We ran optB88-vdW//r²SCAN+rVV10 on the reaction HfCp2Cl2 → C10H9Cl2Hf* + H* (by C-H scission; HfCp2Cl2 = dichlorobis(cyclopentadienyl)hafnium) at a full inhibitor layer of butanethiol (bound by BuSH → C4H9* + S* + ½ H2; 2.7 per nm²) on bare W(110) (1.48 nm² cell) (remark: not checked against measurements; the inhibitors move aside, over an unknown barrier) and found that its saddle-point energy relative to the isolated reactants is 0.74 eV, its reaction barrier from the adsorbed state is 1.79 eV, its transition-state energy difference between the inhibited and uninhibited surfaces (inhibited − uninhibited, each at its best site) is 2.28 eV and its reaction energy with the products still adsorbed, referenced to the separated reactants is 0.07 eV.

We ran HSE06-D3//r²SCAN+rVV10 on Zn(iPr)2 adsorbed on hydroxylated α-Al2O3(0001), with 15.3 bridging OH per nm² (0.73 intact molecules per nm²) (remark: not checked against measurements) and found that its E_ads (negative for stable adsorption) is -1.03 eV.